Computed values

* O vacancy in the interfacial region of orthorhombic HfO₂(100) on amorphous SiO₂, d = 0.3 Å from interface 1, in the o-HfO₂ region: HISS (remark: one site in one model; the same calculation in HSE06 missed its lab check) thermodynamic transition level (+2/0) with respect to the valence band maximum of orthorhombic HfO₂ 4.46 eV, thermodynamic transition level (0/-1) with respect to the valence band maximum of orthorhombic HfO₂ 5.74 eV, thermodynamic transition level (-1/-2) with respect to the valence band maximum of orthorhombic HfO₂ 5.87 eV